Simulation summary

crystal	symmetry	theory	result
CuHg2AlSe4	I-4	r²SCAN+rVV10	theoretical density 6.75 g/cc; ΔE vs. competing phases 7 meV atom⁻¹; crystal binding energy relative to isolated atoms 3.01 eV atom⁻¹
MnFeGa	P6_3/mmc, no. 194	r²SCAN	lowest intraband plasma frequency over all polarization directions 4.23 eV; max. eigenvalue of the ωp tensor 5.30 eV; a-axis plasma frequency 5.30 eV; unscreened plasma frequency along b 5.30 eV; Drude plasma frequency for E ∥ c 4.23 eV; rms group velocity of electrons at the Fermi energy 7.65 10⁵ m/s
NdZrSb	I4/mmm	r²SCAN+rVV10	theoretical density 7.41 g/cc; ΔE vs. competing phases 0 meV atom⁻¹; D(EF) 0.85 per eV per atom
TbAl4	Imma, no. 74	r²SCAN	compression modulus 83 GPa